Computed values

| compound | space group | system | functional | remark | mean electron mass [m_e] |
|---|---|---|---|---|---|
| InAlS₃ | R3̄ | - | DFT-r2SCAN | - | 0.17 |
| Mg2SnGeO6 | R3 | - | TASK | - | 0.36 |
| Na₂H₃CO₄F | P2₁/m | under biaxial strain of +1% in the (010) plane | vdW-DF-cx | - | 0.60 |
| ordered MoS₀.₇₅Se₁.₂₅ | Pm | +0.5% axial strain in the [100] direction | GFN1-xTB (tight binding) | doubtful: it relaxed to a cell whose proportions differ from the given one's by over 8% | 0.98 |